First-principles data

1. monoclinic HfO2 [P21/c, #14], substitutional Ti impurity at the Hf site (TiHf), charge -1, spin 1/2, about C1 symmetry, nucleus: O with 2 Hf at 2.02 to 2.04 Å and 1 Ti at 2.06 Å, 2.06 Å from the atom with the most spin: PBEsol on HSE06 geometries isotropic ¹⁷O hyperfine constant A_iso 2.62 MHz, A_dip(¹⁷O) (A∥ = A_iso + 2A_dip) -1.05 MHz, ¹⁷O quadrupolar coupling constant C_Q 0.49 MHz, site spin magnetisation (Voronoi-cell integration) 0.001 electrons
2. bare Ru(0001) surface, tricarbonyl(1,3-cyclohexadiene)ruthenium adsorbed on a full inhibitor layer of bis(dimethylamino)dimethylsilane (bound by SiMe2(NMe2)2 → SiC6H17N2* + ½ H2; 1.9 per nm²), less one molecule per cell,, surface cell area 1.57 nm²: transition-state theory on rev-vdW-DF2//r2SCAN+rVV10 (remark: not checked against measurements; with estimated vibrations) Arrhenius parameter E_a of molecular desorption at 250 °C 3.24 eV, log10(k_des/s⁻¹) for molecular desorption at 150 °C -17.7, log10(k_des/s⁻¹) for molecular desorption at 250 °C -10.3, log10(k_des/s⁻¹) for molecular desorption at 350 °C -5.3
3. InGaZnO4 [P2/m, #10], Ga vacancy (VGa), Ga and Zn ordered in rows, charge 0, spin 1/2, about C1 symmetry, nucleus: O with 1 Zn at 1.99 Å and 3 In at 2.15 to 2.18 Å, 2.8 Å from the atom with the most spin: PBEsol on HSE06 geometries (remark: the state is in doubt) isotropic ¹⁷O hyperfine constant A_iso 1.47 MHz, A_dip(¹⁷O) (A∥ = A_iso + 2A_dip) -4.96 MHz, ¹⁷O quadrupolar coupling constant C_Q -1.02 MHz, site spin magnetisation (Voronoi-cell integration) 0.029 electrons
4. a 5-atom Co cluster on Ag(111), lowest form found, unreacted with the surface: RPBE (remark: the same calculation in r2SCAN+rVV10 missed its lab check) −E_form per atom of the adsorbed cluster, relative to isolated adatoms (positive = stable) 0.97 eV, energy to remove one atom from the cluster as an isolated adatom 1.61 eV, E_form per atom (vs. bulk metal) 1.51 eV, E_b = (E_slab + n E_atom − E_cluster/slab)/n 2.85 eV, E_frag (3 + 2 atoms, fragments adsorbed) 2.25 eV
5. Si-N bond breaking by H2O (H3PO4-assisted, aqueous, Si3N4 cluster model Si(NH2)F2-NHSiH3), with 3 extra explicit water molecules and 1 M etchant, via an associative route: ωB97M-V/C-PCM//B3LYP-D4 (remark: this method missed its lab check) Gibbs free energy of the third intermediate (adduct) relative to the separated reactants at 25 °C -40.5 kJ mol⁻¹, G_rel of the 4th intermediate (adduct, 25 °C, separated reactants as reference) -58.8 kJ mol⁻¹, free-energy difference at 25 °C (fifth transition state, with Si–O cleavage, minus separated reactants) 9.4 kJ mol⁻¹, relative free energy ΔG of the adduct IM5 at 25 °C (separated reactants taken as zero) -23.0 kJ mol⁻¹, Gibbs energy of the sixth transition state relative to the separated reactants (Si-O forms, 25 °C) 15.9 kJ/mol, G(Int6, adduct) − G(separated reactants) at 25 °C -32.4 kJ mol⁻¹
6. B32 LiAl(110) with a flat, clean surface, primitive surface unit cell: r2SCAN + Boltzmann transport (remark: this method missed its lab check on pure metals) diffuse scattering fraction 1 - p (0 for specular scattering) 0.606, resistivity increase due to surface scattering times film thickness, per surface, for thick films, averaged over the direction of current flow 48.07 μΩ cm nm, (ρ_film − ρ_0)·t/2 for a thick film with two identical surfaces, j ∥ [1-10] 31.58 μΩ cm nm, (ρ_film − ρ_0)·t/2 for a thick film with two identical surfaces, j ∥ [001] 64.67 μΩ cm nm, diffuse fraction (1 − p) for the unrelaxed atomic positions, 0 for mirror-like reflection 0.592, Δρ·d per surface, thick-film limit, p = 0 79.36 μΩ cm nm
7. Au_5 cluster on monolayer WSe2, lowest total energy among the structures sampled, no cluster-surface reaction: rev-vdW-DF2 (remark: the same calculation in r2SCAN+rVV10 missed its lab check) −E_form per atom of the adsorbed cluster, relative to isolated adatoms (positive = stable) 1.20 eV, energy to remove one atom from the cluster as an isolated adatom 1.19 eV, E_form per atom (vs. bulk metal) 1.31 eV, E_b = (E_slab + n E_atom − E_cluster/slab)/n 2.06 eV, E_frag (3 + 2 atoms, fragments adsorbed) 1.28 eV
8. isolated Li atom on substrate-free 1H-WSe2 single layer with two side-by-side through-thickness Se divacancies, relaxed adsorption geometry: r2SCAN+rVV10 Li Bader charge 0.90 e, local magnetic moment on the Li atom from Hirshfeld partitioning 0.00 μ_B, total spin moment M_tot 1 μ_B, shortest Li-Se distance 2.51 angstrom, shortest Li-W distance 2.86 angstrom
9. methylated a-SiO2 slab modeling SiOCH, bearing 2.8 Si-CH3 groups and 1.4 OH groups per nm², reaction BuCHCH2 → C6H12(CH3)* (in which the surface's Si-C bond parts, with what it took from the surface in brackets; BuCHCH2 = 1-hexene), surface cell area 1.45 nm², p = 10 Pa: transition-state theory on optB88-vdW//r2SCAN+rVV10 (remark: r2SCAN+rVV10 missed its lab check on sticking probabilities; one patch of a glass that a learned potential made; the slab may have a lower form; with estimated vibrations) log10(k/s⁻¹) from the adsorbed state at 250 °C -22.5
10. Si, Si interstitial (Si_{i}), charge 0, atom: Si with 7 Si at 2.32 to 2.93 Å, part of the defect: r2SCAN ΔSCF (remark: such values missed their lab check; one k-point can split like atoms by about 0.3 eV; the frozen core may make Si's shifts 10 to 20% too large) Si 2p binding energy shift with respect to the pristine bulk -0.03 eV, initial-state contribution to the Si 2p core-level shift relative to the perfect crystal 0.23 eV, ΔE_B(Si 2p) due to final-state effects (vs. the pristine host) -0.26 eV
11. bare RuAl(110), surface Ru atom (bonded to 6 Al and 4 Ru, and to S of the adsorbate; 0.2 Å above the adsorbate-free surface's top heavy atom) beside intact adsorbed thiophene, coverage 1.00 per nm²: PBEsol ΔSCF on r2SCAN+rVV10 geometries (remark: its lab check passed, but had no case like this; its calibration, in a metal, may not carry over; at best metastable, as a reacted form is lower) Fermi-referenced Ru 3d5/2 XPS binding energy calibrated to a single measured peak 278.89 eV
12. formation of MoOF2 and CO2 from MoO2F2 and CO by gas-phase O-atom transfer: ωB97X-D3(BJ) activation entropy at 298 K and 1 bar relative to the separated reactants on the singlet surface -148.6 J/(mol K), ZPE correction to the singlet barrier height measured from the isolated reactants 5.8 kJ mol⁻¹
13. gas-phase DEA channel NbO(NH2) + e⁻ → NbO⁻ + NH2: CCSD(T)//ωB97X-D3(BJ) (remark: not checked against measurements; some of this molecule's thresholds have a large triples correction) E_th (thermochemical, 0 K) 2.37 eV
14. fluorinated (0001)-oriented alpha-phase Al2O3, fluorine areal density 15.3×10¹⁴ cm⁻², reaction Al* + 3 F* + 2 CH3CN(g) → Al vacancy + AlF3(CH3CN)2(g) at a top Al atom (originally bonded to 3 O and 3 F), 1.37 nm² supercell: r2SCAN+rVV10 (remark: not checked against measurements) ΔE_rxn per atom removed (overall reaction) 2.89 eV
15. M-phase (P21/c) ZrO2 (001) film with 8 layers of metal ions and vacuum on both sides, exchange of one O for 2 F on both faces, 2 per face per 27 Å² cell: r2SCAN+rVV10 (remark: not checked against measurements) surface stress f_xx (x along the 5.13 Å cell edge, tensile > 0) 0.13 N/m, surface stress component perpendicular to the 5.13 Å axis (positive in tension) -1.03 N/m, surface shear stress magnitude along the 5.13 Å cell vector 1.35 N/m
16. LuSn2 [Cmcm], r2SCAN structure, axes c < a < b: r2SCAN + spin-orbit coupling a-axis ρ₀λ figure of merit in the constant-mean-free-path approximation 16.3 ×10⁻¹⁶ Ω m², ρ₀λ product along b (constant mean free path approximation) 19.3 ×10⁻¹⁶ Ω m², product of bulk resistivity and electron mean free path for current along c, with constant mean free path 11.9 ×10⁻¹⁶ Ω m², ρ_0λ from the directionally averaged conductivity in the constant-mean-free-path approximation 15.2 ×10⁻¹⁶ Ω m²
17. neutral Fe atom interacting with a neutral Lu atom in vacuum, lowest electronic state found, unrestricted calculation: scalar-relativistic r2SCAN ⟨S²⟩ value at R = 0.3 Å 3.76, ⟨S²⟩ value at R = 0.35 Å 3.76, ⟨S²⟩ value at R = 0.4 Å 3.75, ⟨S²⟩ value at R = 0.45 Å 0.77, ⟨S²⟩ value at R = 0.5 Å 0.76, ⟨S²⟩ value at R = 0.6 Å 0.75
18. reaction CoCp(CO)2* + O* → CoCp(CO)* + CO2* on Co(0001): optB88-vdW//rev-vdW-DF2 (remark: the same calculation in rev-vdW-DF2 missed its lab check; only an estimate, as no saddle converged) activation energy relative to the separately adsorbed reactants 0.89 eV
19. gas-phase reaction AsMe3 + NH3 → AsMe2(NH2) + CH4: transition-state theory on ωB97M-V//PBE0-D3(BJ) (remark: not checked against measurements; the barrier from the reactants' complex may be much higher) log10 of the rate per molecule in s⁻¹ at a co-reactant partial pressure of 100 Pa and 200 °C -25.2, log10 of the rate per molecule in s⁻¹ at a co-reactant partial pressure of 100 Pa and 300 °C -20.2, log10 of the rate per molecule in s⁻¹ at a co-reactant partial pressure of 100 Pa and 400 °C -16.7
20. Al3Sc [Pm-3m, #221], unsupported (111) film with a thickness of 1.89 nm, made, 8 layers of atoms, upper face decorated with ordered hydrogen adatoms at an areal density of 3.5 nm⁻²: r²SCAN (remark: this method missed its lab check on elements' work functions) WF (avg. of top and bottom faces) 4.27 eV
21. bare Cu(111), reaction [C6H5S]* + Ru(EtCp)2 → EtCp* + [C6H5S]Ru(EtCp) (Ru(EtCp)2 = bis(ethylcyclopentadienyl)ruthenium) at a full inhibitor layer of benzenethiol (bound by PhSH → C6H5S* + ½ H2; 5.4 per nm²), 1.48 nm² cell, gas at 10 Pa: transition-state theory on rev-vdW-DF2//r2SCAN+rVV10 (remark: not checked against measurements; a surface atom is drawn up, over an unknown barrier; an inhibitor lifts off the surface, over an unknown barrier; an unconfirmed saddle; with estimated vibrations) log10 of the net turnover frequency in s⁻¹ at 150 °C, neglecting competing reactions -39.1, log10 of the net turnover frequency in s⁻¹ at 250 °C, neglecting competing reactions -31.0, log10 of the net turnover frequency in s⁻¹ at 350 °C, neglecting competing reactions -25.6
22. the reaction cyclo[CH(SiH2)CHCHCHCH]* → (Cp)* + SiH2* on Ru/Si-terminated CsCl-type RuSi(110): harmonic transition-state theory on r2SCAN+rVV10//rev-vdW-DF2 (remark: the same calculation in rev-vdW-DF2 missed its lab check on barriers) decadic logarithm of the forward rate coefficient in s⁻¹ at 200 °C 5.1, decadic logarithm of the forward rate coefficient in s⁻¹ at 300 °C 6.7, decadic logarithm of the forward rate coefficient in s⁻¹ at 400 °C 7.9, log₁₀(k_−1/s⁻¹), reverse step, per site with θ = 1 for each reacting adsorbate, T = 300 °C 11.8
23. zincblende ZnO with 33.3% Cd cation substitution, cell and ions relaxed to zero stress, single Zn32Cd16O48 SQS cell: LDA (remark: not checked against measurements) lattice parameter a 4.648 angstrom
24. Sb-for-Ge substitution in suspended single-layer GeSe with puckered (phosphorene-like) structure: rev-vdW-DF2 (remark: the same atoms are lower as another defect; an unsure charge correction; such values missed their lab check) (-/2-) double acceptor level above the valence band 1.72 eV, (-/2-) double acceptor level below the conduction band -0.54 eV, charge-state transition energy E(-1/-2) on the absolute vacuum scale -2.99 eV
25. perovskite-type SrTiO3/BaTiO3 superlattice with (111) interfaces, cation planes per layer: 1/3, cell: stress-free, space group: R3m, axes: pseudocubic a ≤ b ≤ c, T: 0 K, single domain, constant strain: r2SCAN+rVV10 with PBEsol's Born charges and ε∞ (remark: this method missed its lab check; functionals disagree over twofold along one direction; the cell is polar, so this may be a frozen ferroelectric's response; omits the quantum motion that keeps real SrTiO3 non-polar) mean zero-frequency dielectric permittivity ε(0) 71.3, cross-plane static dielectric constant κ 40.1, static dielectric constant along a 71.1, static permittivity ε_b 71.1, c-axis static dielectric constant 71.8
26. zinc-blende ZnSe [F-43m], Sn on Zn's site, charge +2, no free-carrier scattering, 1e20 defects/cm³: r2SCAN + T-matrix and Boltzmann transport (remark: this method missed its lab check on dopants that give free carriers; the defect's scattering is probably a little low; the change in the bonds probably reaches beyond the atoms calculated) 200 K lattice thermal conductivity 21.2 W/m-K, 400 K lattice thermal conductivity 10.9 W/m-K, 600 K lattice thermal conductivity 7.08 W/m-K
27. electron-induced dipolar dissociation of gaseous CHFBrI into H⁻ and CFBrI⁺: B2GP-PLYP-D3(BJ)//ωB97X-D3(BJ) (remark: not checked against measurements) E_th (thermochemical, 0 K) 11.22 eV
28. the reaction Ir(CH2CHCH2)2* → Ir(CH2CHCH2)(CH2CHCH)* + H* on Si-terminated IrSi(011) (axes b < a < c): RPBE//rev-vdW-DF2 energy barrier for the surface reaction from the adsorbed initial state 0.70 eV
29. a free-standing (011) film of 8 cation layers cut from monoclinic (P21/c) Hf0.5Zr0.5O2, Hf and Zr in alternate planes, at -3% biaxial strain, bare: r2SCAN+rVV10 (remark: this method missed its lab check) bulk-referenced out-of-plane strain between cation planes 1 and 2 (labeled from the higher-vacuum-level side) -7.2 %, bulk-referenced out-of-plane strain between cation planes 2 and 3 (labeled from the higher-vacuum-level side) 0.2 %, bulk-referenced out-of-plane strain between cation planes 3 and 4 (labeled from the higher-vacuum-level side) 1.3 %, bulk-referenced out-of-plane strain between cation planes 4 and 5 (labeled from the higher-vacuum-level side) -0.1 %, bulk-referenced out-of-plane strain between cation planes 5 and 6 (labeled from the higher-vacuum-level side) 1.1 %, bulk-referenced out-of-plane strain between cation planes 6 and 7 (labeled from the higher-vacuum-level side) -0.1 %
30. Fe-substituted m-phase ZrO2 (P21/c) with a Fe cation fraction of 12.5% and a compensating O-vacancy fraction of 3.12%, cell and ions relaxed to zero stress, single Zr28Fe4O62 SQS cell: r2SCAN+rVV10 (remark: not checked against measurements) Hill average of the bulk modulus, K_H 154 GPa, arithmetic mean of the Voigt and Reuss shear moduli 84 GPa
31. polar o-phase (Pca21) ZrO2 (111) layer between two grounded Pt (111) contacts, 6 cation planes thick, fcc Pt strained to fit the film, abrupt single-domain model, polarization counted from cubic fluorite, planes counted from the interface that the polarization points away from: r2SCAN+rVV10 (remark: not checked against measurements) PDOS of cation plane 1 at the Fermi level 0.026 per eV per cation, PDOS of cation plane 2 at the Fermi level 0.0017 per eV per cation, PDOS of cation plane 3 at the Fermi level 9.6e-05 per eV per cation, PDOS of cation plane 4 at the Fermi level 0.00013 per eV per cation, PDOS of cation plane 5 at the Fermi level 0.0022 per eV per cation, PDOS of cation plane 6 at the Fermi level 0.033 per eV per cation
32. Nb2AlC MAX phase, (10-11) single crystal, in-plane transport perpendicular to [-12-10], fully diffuse surface scattering (p = 0): r2SCAN + a Boltzmann size-effect model (remark: not checked against measurements; its bulk resistivity comes from a calculation that missed its lab check) resistivity of a 5 nm wide square wire at 295 K 151 μΩ-cm, resistivity of a 10 nm wide square wire at 295 K 104 μΩ-cm, resistivity of a 20 nm wide square wire at 295 K 80.2 μΩ-cm